Simulation summary

NbRhIr₄ (#65)
functional: r²SCAN
formation energy: -0.40 eV atom⁻¹

CeCoSb₃ (#57)
functional: r²SCAN
formation energy: -0.59 eV atom⁻¹

Ra₃EuTa₂O₉ (#164)
functional: r²SCAN
formation energy: -3.22 eV atom⁻¹

Sc₂Co₅InSi₂ (#127)
functional: r²SCAN
formation energy: -0.40 eV atom⁻¹

Hf₂ZrZnN (#63)
functional: r²SCAN
formation energy: -0.99 eV atom⁻¹

Ba₂Pd₃ZnGa₄ (#115)
functional: r²SCAN
formation energy: -0.60 eV atom⁻¹

Ca₂RuIr₃Si₄ (#115)
functional: r²SCAN
formation energy: -0.92 eV atom⁻¹

Sr₂YCu₂CoO₇ (#46)
functional: r²SCAN+U
formation energy: -2.24 eV atom⁻¹

TbFe₂Ge₂ (#139)
functional: r²SCAN
formation energy: -0.48 eV atom⁻¹

ordered Ba₀.₅Sr₀.₅Pt₅ (#47)
functional: r²SCAN
formation energy: -0.58 eV atom⁻¹

CuAg₈ (#162)
functional: r²SCAN
formation energy: 0.05 eV atom⁻¹

Ca₆Au₂N₃Cl (#164)
functional: r²SCAN
formation energy: -1.21 eV atom⁻¹